DFT results

IrCu2Al4 intermetallic (Cmmm, no. 65), at 6 GPa; HSE06; computed band gap 0.00 eV
radium bismuth oxide RaBi2O6 (P-31m, no. 162); M05; computed band gap 3.94 eV
Ba3GeAlSn2 (Imm2, no. 44), -1.5% uniaxial strain along [100]; HSE06; computed band gap 0.00 eV
TaPt6Sn intermetallic (P4/mmm, no. 123), -4.5% biaxial strain in the (001) plane; OFR2; computed band gap 0.00 eV
Lu3IrO (R-3c); OFR2; computed band gap 0.00 eV
SnTeS4 (P-1), -0.5% biaxial strain in the (100) plane; revM11; computed band gap 5.96 eV
Sc4RuCo (I422), at 2 GPa; MS-B86bl; computed band gap 0.00 eV
Nb3Zn2 intermetallic (I4/mmm, no. 139), on the lattice of Nb3Au2; AM05; computed band gap 0.00 eV
MgNa2SiSe4 (I-42m), on the lattice of MgAg2SiSe4; CAM-B3LYP; computed band gap 5.57 eV
titanium scandium nitride Ti6Sc2N (P-3m1, no. 164); PBEsol+DMFT; computed band gap 0.00 eV
Pb3SeTe2 (P-3m1, no. 164); HSE06; computed band gap 1.06 eV
ZrSn2Te6 (P-31c); r2SCAN+D3(BJ); computed band gap 0.00 eV